First-principles data

1. α-Zr5Si4, dilute Nb impurity: DFT-PBEsol enthalpy of solution of Nb substituting for Zr -0.69 eV, Zr-site substitutional solution enthalpy of Nb at solute saturation -0.14 eV, change in supercell volume on replacing one zirconium atom with niobium -5.4 Å3